Calculated properties

alpha-aluminum oxide, complex of Ca at the Al position and an interstitial H atom, charge +2, spin 1, about C1 symmetry, nucleus: Ca with 6 O at 2.08 to 2.42 Å, part of the defect, 4.11 Å from the atom with the most spin by HSE06 hybrid DFT (remark: the isotropic part lacks core polarization) → ⁴³Ca Fermi contact coupling -13.3 MHz, anisotropic ⁴³Ca hyperfine constant b (A∥ = a + 2b) -1.57 MHz
monoclinic hafnia in P21/c, complex of Ca at the Hf position and an O monovacancy, charge -1, spin 1/2, on the O site with 3 Hf at a mean 2.08 Å, about C1 symmetry, nucleus: Ca with 6 O at 2.18 to 2.35 Å, part of the defect, 4.01 Å from the atom with the most spin by DD-PBE0 on HSE06 geometries (remark: the isotropic part lacks core polarization) → ⁴³Ca Fermi contact coupling -19.5 MHz, anisotropic ⁴³Ca hyperfine constant b (A∥ = a + 2b) -2.23 MHz
gallium(III) nitride, complex of As at the N position and Ca at the Ga position, charge +2, spin 1/2, about C1 symmetry, nucleus: Ca with 6 N at 2.17 to 2.65 Å and 2 Ga at 2.55 to 2.66 Å, part of the defect, 2.76 Å from the atom with the most spin by PBEsol on HSE06 geometries (remark: the isotropic part lacks core polarization) → ⁴³Ca Fermi contact coupling -13.1 MHz, anisotropic ⁴³Ca hyperfine constant b (A∥ = a + 2b) 0.29 MHz
monoclinic zirconium dioxide, complex of C at the O position and Ca at the Zr position, charge -1, spin 1/2, on the O site with 3 Zr at a mean 2.09 Å, about C1 symmetry, nucleus: Ca with 6 O at 2.21 to 2.42 Å, part of the defect, 2.99 Å from the atom with the most spin by PBEsol on HSE06 geometries (remark: the isotropic part lacks core polarization) → ⁴³Ca Fermi contact coupling 0.50 MHz, anisotropic ⁴³Ca hyperfine constant b (A∥ = a + 2b) -0.07 MHz
aluminum nitride, complex of C at the N position and Ca at the Al position, charge -1, spin 1/2, about C3v symmetry, nucleus: Ca with 3 N at 2.19 to 2.20 Å and 1 C at 2.25 Å, part of the defect, 2.25 Å from the atom with the most spin by r2SCAN on HSE06 geometries (remark: the isotropic part lacks core polarization) → ⁴³Ca Fermi contact coupling -62.9 MHz, anisotropic ⁴³Ca hyperfine constant b (A∥ = a + 2b) -8.03 MHz